Simulation summary

crystal; space group; method; result
Zr2CuIn; I4/mmm; DFT (r2SCAN); "unscreened intraband plasma energy 2.70 eV; smallest principal value of unscreened ħω_p 2.62 eV; lowest plasmon frequency 14.57 eV; solar-weighted absorptance of an optically thick sample 45 %; T_lum (film thickness 10 nm) 29 %; spectral width of the indefinite-permittivity range 0.00 eV"
YFeCoB2; I-4m2; DFT (r2SCAN); "unscreened intraband plasma energy 2.46 eV; smallest principal value of unscreened ħω_p 1.94 eV; lowest plasmon frequency 18.02 eV; solar-weighted absorptance of an optically thick sample 51 %; T_lum (film thickness 10 nm) 36 %; spectral width of the indefinite-permittivity range 0.00 eV"
CaMgPd5P2; P4/mmm; DFT (r2SCAN); "unscreened intraband plasma energy 3.21 eV; smallest principal value of unscreened ħω_p 3.12 eV; lowest plasmon frequency 13.40 eV; plasmonic figure of merit −ε′/ε″ at 633 nm 0.48; solar-weighted absorptance of an optically thick sample 38 %; T_lum (film thickness 10 nm) 24 %"
Zn4In2Ga5; C2/m; DFT (r2SCAN); "unscreened intraband plasma energy 6.10 eV; smallest principal value of unscreened ħω_p 5.65 eV; lowest plasmon frequency 12.66 eV; plasmonic figure of merit −ε′/ε″ at 633 nm 1.1; solar-weighted absorptance of an optically thick sample 18 %; T_lum (film thickness 10 nm) 11 %"
TiFeSi; Amm2; DFT (r2SCAN); "unscreened intraband plasma energy 2.29 eV; smallest principal value of unscreened ħω_p 1.70 eV; lowest plasmon frequency 19.75 eV; solar-weighted absorptance of an optically thick sample 45 %; T_lum (film thickness 10 nm) 21 %; spectral width of the indefinite-permittivity range 0.00 eV"
Sc2PdGa; Pmma; DFT (r2SCAN); "unscreened intraband plasma energy 3.98 eV; smallest principal value of unscreened ħω_p 2.34 eV; lowest plasmon frequency 12.92 eV; solar-weighted absorptance of an optically thick sample 46 %; T_lum (film thickness 10 nm) 29 %; spectral width of the indefinite-permittivity range 0.00 eV"
Cr2RhB2; Immm; DFT (r2SCAN); "unscreened intraband plasma energy 2.38 eV; smallest principal value of unscreened ħω_p 2.03 eV; lowest plasmon frequency 23.60 eV; solar-weighted absorptance of an optically thick sample 45 %; T_lum (film thickness 10 nm) 13 %; spectral width of the indefinite-permittivity range 0.00 eV"
LaAu5; F-43m; DFT (r2SCAN); "unscreened intraband plasma energy 3.53 eV; lowest plasmon frequency 9.48 eV; plasmonic figure of merit −ε′/ε″ at 633 nm 0.50; solar-weighted absorptance of an optically thick sample 40 %; T_lum (film thickness 10 nm) 34 %; interband ε2 averaged over 800–2500 nm 38"
Sc3Se4; C2/m; DFT (r2SCAN); "unscreened intraband plasma energy 3.07 eV; smallest principal value of unscreened ħω_p 2.64 eV; lowest plasmon frequency 1.27 eV; photon-energy span of the clear window above the plasmon 0.90 eV; solar-weighted absorptance of an optically thick sample 70 %; T_lum (film thickness 10 nm) 73 %"
SrIn3; Cmcm; DFT (r2SCAN); "unscreened intraband plasma energy 4.20 eV; smallest principal value of unscreened ħω_p 3.74 eV; lowest plasmon frequency 11.04 eV; plasmonic figure of merit −ε′/ε″ at 633 nm 0.19; solar-weighted absorptance of an optically thick sample 34 %; T_lum (film thickness 10 nm) 15 %"
Ga6Al7; C2/m; DFT (r2SCAN); "unscreened intraband plasma energy 8.94 eV; smallest principal value of unscreened ħω_p 8.31 eV; lowest plasmon frequency 14.45 eV; plasmonic figure of merit −ε′/ε″ at 633 nm 2.2; solar-weighted absorptance of an optically thick sample 10 %; T_lum (film thickness 10 nm) 8 %"
Zr3GeN; Cmcm; DFT (r2SCAN); "unscreened intraband plasma energy 3.25 eV; smallest principal value of unscreened ħω_p 2.24 eV; lowest plasmon frequency 17.97 eV; solar-weighted absorptance of an optically thick sample 47 %; T_lum (film thickness 10 nm) 28 %; spectral width of the indefinite-permittivity range 0.00 eV"
Rh2ZnIn; P4/mmm; DFT (r2SCAN); "unscreened intraband plasma energy 5.43 eV; smallest principal value of unscreened ħω_p 5.13 eV; lowest plasmon frequency 13.14 eV; plasmonic figure of merit −ε′/ε″ at 633 nm 0.02; solar-weighted absorptance of an optically thick sample 43 %; T_lum (film thickness 10 nm) 26 %"
Co2Pd; I4/mmm; DFT (r2SCAN); "unscreened intraband plasma energy 6.95 eV; smallest principal value of unscreened ħω_p 6.55 eV; plasmonic figure of merit −ε′/ε″ at 633 nm 0.83; solar-weighted absorptance of an optically thick sample 27 %; T_lum (film thickness 10 nm) 20 %; spectral width of the indefinite-permittivity range 0.00 eV"
SrRh2B2; I4/mmm; DFT (r2SCAN); "unscreened intraband plasma energy 2.52 eV; smallest principal value of unscreened ħω_p 1.90 eV; lowest plasmon frequency 13.65 eV; solar-weighted absorptance of an optically thick sample 57 %; T_lum (film thickness 10 nm) 39 %; spectral width of the indefinite-permittivity range 0.00 eV"
Fe2Ga; P63/mmc; DFT (r2SCAN); "unscreened intraband plasma energy 5.97 eV; smallest principal value of unscreened ħω_p 5.35 eV; lowest plasmon frequency 17.77 eV; plasmonic figure of merit −ε′/ε″ at 633 nm 0.08; solar-weighted absorptance of an optically thick sample 38 %; T_lum (film thickness 10 nm) 27 %"
Ca2La3Ru; Immm; DFT (r2SCAN); "unscreened intraband plasma energy 2.37 eV; smallest principal value of unscreened ħω_p 1.93 eV; lowest plasmon frequency 9.67 eV; plasmonic figure of merit −ε′/ε″ at 633 nm 0.48; solar-weighted absorptance of an optically thick sample 41 %; T_lum (film thickness 10 nm) 36 %"
WRhPt2; Pmmn; DFT (r2SCAN); "unscreened intraband plasma energy 3.54 eV; smallest principal value of unscreened ħω_p 2.30 eV; solar-weighted absorptance of an optically thick sample 37 %; T_lum (film thickness 10 nm) 8 %; spectral width of the indefinite-permittivity range 0.00 eV; interband ε2 averaged over 800–2500 nm 47"
ZrNb2Mn3; P4/mmm; DFT (r2SCAN); "unscreened intraband plasma energy 4.58 eV; smallest principal value of unscreened ħω_p 2.52 eV; lowest plasmon frequency 18.44 eV; plasmonic figure of merit −ε′/ε″ at 633 nm 0.00; solar-weighted absorptance of an optically thick sample 42 %; T_lum (film thickness 10 nm) 27 %"
Zr6NbIr5; Cmmm; DFT (r2SCAN); "unscreened intraband plasma energy 4.31 eV; smallest principal value of unscreened ħω_p 4.00 eV; lowest plasmon frequency 11.85 eV; plasmonic figure of merit −ε′/ε″ at 633 nm 0.16; solar-weighted absorptance of an optically thick sample 38 %; T_lum (film thickness 10 nm) 19 %"
Hf2GaBi3; P-4m2; DFT (r2SCAN); "unscreened intraband plasma energy 3.92 eV; smallest principal value of unscreened ħω_p 2.52 eV; lowest plasmon frequency 14.68 eV; solar-weighted absorptance of an optically thick sample 47 %; T_lum (film thickness 10 nm) 20 %; spectral width of the indefinite-permittivity range 0.00 eV"
LaY4Sb5; Immm; r²SCAN+rVV10; "unscreened intraband plasma energy 1.95 eV; lowest plasmon frequency 14.67 eV; solar-weighted absorptance of an optically thick sample 60 %; T_lum (film thickness 10 nm) 36 %; spectral width of the indefinite-permittivity range 0.00 eV; interband ε2 averaged over 800–2500 nm 9.0"
ThAsSe; P4/nmm; DFT (r2SCAN); "unscreened intraband plasma energy 4.95 eV; smallest principal value of unscreened ħω_p 1.16 eV; lowest plasmon frequency 17.34 eV; solar-weighted absorptance of an optically thick sample 53 %; T_lum (film thickness 10 nm) 61 %; spectral width of the indefinite-permittivity range 1.10 eV"
ScMgCo4; F-43m; DFT (r2SCAN); "unscreened intraband plasma energy 4.55 eV; lowest plasmon frequency 12.74 eV; plasmonic figure of merit −ε′/ε″ at 633 nm 0.63; solar-weighted absorptance of an optically thick sample 34 %; T_lum (film thickness 10 nm) 26 %; interband ε2 averaged over 800–2500 nm 51"